Computed values

At the SevenNet-l3i5 (machine-learned potential) level, ordered Ba0.5Sr0.5ZrO3 (space group Amm2) shows an atomic volume of 15.1 Å³/atom.